DFT results

r2SCAN predicts that a neutral Cl vacancy defect in Ca2NiTe4O10Cl2 (P-1) (38-site supercell) has a calculated widest gap near the Fermi level of 0.477 eV and a calculated gap between filled and empty levels of 0.477 eV. PBEsol gives a neutral K vacancy defect in ordered Cs0.5K0.5InPb (P4mm) (24-site supercell) (remark: doubtful) a density of states within about 0.4 eV of the Fermi level of 0.398 states/eV per atom. PBEsol gives the (100) surface plane of MnCu4S5 (I-4) (8.1 Å thick film) a net moment of 0.10 μB/atom. PBEsol gives the (11-20) surface plane of NbWSi2C4 (P3m1) (6.3 Å thick film) a surface energy of 2.08 J/m2. r2SCAN predicts that the (111) surface plane of Y6In2C (Fm-3m) (11.2 Å thick film) has a work function of 3.64 eV. r2SCAN predicts that the (110) surface plane of NbMo4 (I4/m) (15.0 Å thick film) has a calculated band gap of 0.00 eV. SevenNet-0 (machine-learned potential) predicts that Ba2Pd6GeAs (R-3m) has an elastic constant C44 of 30.48 GPa, a Poisson's ratio (Hill average) of 0.359, a longitudinal speed of sound in a polycrystal of 3.885 km/s, a transverse speed of sound in a polycrystal of 1.822 km/s and an elastic Debye temperature of 216.3 K. HSE06 predicts that MgNiSi (P4/nmm) has a density of states within about 0.4 eV of the Fermi level of 0.377 states/eV per atom. r²SCAN+D3(BJ)-ATM predicts that the (100) surface plane of Sr2Pd (I4/mcm) (3.7 Å thick film) has a surface energy of 0.65 J/m2. rev-vdW-DF2 predicts that Pb substituting for Sn (site 1 of 2) in ZrSnS3Se (P3m1) (1 in 6) has a substitution energy of 1.29 eV. PET-OMAD-S (machine-learned potential) gives neutral Sn on the Hf site (site 1 of 2) in Hf2TaSnS8 (P3m1) (vs. pure elements, 48 atoms/cell) (remark: doubtful: it includes the strain energy of another functional's geometry) a defect formation energy of 3.94 eV. LDA gives a neutral Cd vacancy in PbCdSe2 (R3m) (28-atom cell, from the pure elements) (remark: doubtful: it includes the strain energy of another functional's geometry) a defect formation energy of 2.83 eV. LAK gives the (100) surface plane of Ge (P43212) (hydrogen-terminated film, 5.9 Å thick) an electron affinity of 3.43 eV. r2SCAN predicts that the (010) surface plane of Ta3TiC3Si (Cm) (4.6 Å thick film) has a work function of 3.79 eV. HSE06 gives a neutral Se vacancy defect (site 1 of 2) in ordered Mg0.5Cd0.5Se (Pmc21) (32-site supercell) a calculated widest gap near the Fermi level of 2.568 eV and a calculated gap between filled and empty levels of 2.568 eV. LDA predicts that RhCoNiAl3 (P3m1) (remark: doubtful: it includes the strain energy of another functional's geometry) has an energy of formation of -0.78 eV/atom.